Computed values

## monoclinic niobium ditelluride, -0.8% isotropic strain within the (001) plane
r2SCAN+rVV10 results
density of states N(E) averaged over approximately EF ± 0.2 eV: 0.375 states/eV per atom